| Formula | Space group | System | lab value | Functional | Remark | Result |
|---|---|---|---|---|---|---|
| InGa5Al2P8 | Pm | neutral indium-on-gallium antisite (site 4 of 5), 32 atoms/cell | - | HSE06 | - | calculated largest energy gap near the Fermi level 2.141 eV; calculated E_gap (HOMO-LUMO) 2.141 eV |
| Sr2NiF6 | P-3m1 | - | - | LDA+U | - | maximum site-projected spin moment 1.723 Bohr magnetons |
| open-framework Si (Si24) | Cmcm | substitutional nickel impurity (site 1 of 3), substituted fraction x = 1/36 | undoped Si (orthorhombic o-Si24 (CAS zeolite type), Cmcm): band gap 1.3 eV (quasidirect, approximate) | B1WC | doubtful | calculated largest energy gap near the Fermi level 0.561 eV; calculated E_gap (HOMO-LUMO) 0.561 eV |
| WVS2Se2 | P3m1 | - | - | PBEsol+DMFT | - | largest local d moment surviving at long times in the paramagnet 0.538 Bohr magnetons; largest equal-time local magnetic moment of any d shell 1.842 Bohr magnetons |
| MoNi2Si2(100) slab | P4/mbm | 16.8 Å thick film | - | MACE-MPA-0 (machine-learned potential) | - | surface energy 2.25 J/m^2 |
| ZrAu3(100) slab | Pmmn | 9.6 Å thick film | - | mBEEF | doubtful: it includes the strain energy of another functional's geometry | surface energy 1.26 J/m^2 |
| Zr3Fe2Cu2P4 | P-3m1 | tantalum-for-zirconium substitution (next to 6 Cu and 6 P), substituted fraction x = 1/9 | - | WC | doubtful: it includes the strain energy of another functional's geometry | substitutional energy 2.13 eV |
| MnS2 | - | neutral Mn vacancy in a sheet, 36-atom cell | - | r²SCAN | - | total magnetization of the cell 29.08 Bohr magnetons; maximum site-projected spin moment 3.150 Bohr magnetons |
| HfZrTa4Mo2C6 | Pm | - | - | r²SCAN+SOC | - | near-Fermi-level density of states (DOS, window half-width ≈ 0.4 eV) 0.259 states/eV per atom |
| Ca5Ir3O12 | P-62m | strontium-for-calcium substitution (6-fold site), substituted fraction x = 1/10 | - | PBEsol | - | near-Fermi-level density of states (DOS, window half-width ≈ 0.4 eV) 0.528 states/eV per atom |
| In8PAs3Sb4 | Pm | neutral antimony vacancy (site 4 of 4), 32 atoms/cell | - | MS0 | doubtful | total magnetization of the cell 0.407 Bohr magnetons; maximum site-projected spin moment 0.044 Bohr magnetons |
| Ti2NbSn | Ama2 | - | - | PBEsol | - | near-Fermi-level density of states (DOS, window half-width ≈ 0.4 eV) 1.370 states/eV per atom |